Calculated properties

1. S in Cmmm, (001) surface plane, 12.9 Å thin film: DFT-LDA average DOS within approximately ±0.2 eV of the Fermi level 0.457 states/eV per atom
2. orthorhombic MgGeN$_{2}$ in Pna2$_{1}$, (010) surface plane, 10.0 Å thin film: PBE+D3 (remark: doubtful: it includes the strain energy of another functional's geometry) γ$_{surf}$ 2.06 J/m²